Calculated properties

With GGA-PBE, we obtain for orthorhombic ZnGeN2 [Pna21] a longest distance from Zn to its first shell of neighbours of 2.070 Å.

Calculations on zeta phase FeZn13 (biaxial ε_∥ = +2%, (001) plane) with GGA-PBE yield a longest distance from Zn to its first shell of neighbours of 3.165 Å and a strain normal to the (001) plane of -1.764 %.

With GGA-PBE, we obtain for Zn3O2S [Imm2, No. 44] a longest distance from Zn to its first shell of neighbours of 2.043 Å.

With GGA-PBEsol, we obtain for HgZn4S3Se2 [Cm] (+1% biaxial strain in the (0001) plane) a longest distance from Zn to its first shell of neighbours of 2.444 Å and a strain normal to the (0001) plane of -0.680 %.

Calculations on ordered Mg0.5Zn0.5O [Pmn21, No. 31] (biaxial ε_∥ = +2%, (001) plane) with GGA-PBEsol yield a longest distance from Zn to its first shell of neighbours of 2.004 Å and a strain normal to the (001) plane of -2.462 %.

Calculations on Cd2ZnTe3 [Cm] (-0.5% uniaxial strain along [001]) with GGA-PBE yield a longest distance from Zn to its first shell of neighbours of 2.743 Å and a mean transverse strain of 0.158 %.

With GGA-PBEsol, we obtain for CdZnSSe [Pmm2, No. 25] a longest distance from Zn to its first shell of neighbours of 2.443 Å.

Calculations on MnZnSe2 [C2/m] (+2% biaxial strain in the (001) plane) with GGA-PBEsol yield a longest distance from Zn to its first shell of neighbours of 2.672 Å and a strain normal to the (001) plane of -1.972 %.